Simulation summary

[HSE06 hybrid DFT] monoclinic zirconia (No. 14), Rh at the Zr position (Rh_Zr), charge +2, spin 3/2, about C1 symmetry, nucleus: O with 1 Rh at 1.91 Å and 2 Zr at 2.11 to 2.19 Å, 1.91 Å from the atom with the most spin, mean of 2 alike (remark: a lower, rearranged state exists): oxygen-17 hyperfine interaction tensor eigenvalue closest to zero = 2.08 MHz, ¹⁷O principal hyperfine coupling constant (middle by magnitude) = 4.01 MHz, largest-magnitude principal value of the ¹⁷O hyperfine tensor = -17.4 MHz, core spin-polarisation contribution to A_iso(¹⁷O) = 4.58 MHz
[HSE06 hybrid DFT] monoclinic hafnium oxide (No. 14), Cd at the Hf position (Cd_Hf), charge -1, spin 1/2, about C1 symmetry, nucleus: O with 2 Hf at 2.08 to 2.13 Å, 1 O at 2.39 Å and 1 Cd at 2.46 Å, with the most spin (remark: this charge is never the stable one): oxygen-17 hyperfine interaction tensor eigenvalue closest to zero = 65.2 MHz, ¹⁷O principal hyperfine coupling constant (middle by magnitude) = 67.0 MHz, largest-magnitude principal value of the ¹⁷O hyperfine tensor = -264 MHz, core spin-polarisation contribution to A_iso(¹⁷O) = 94.3 MHz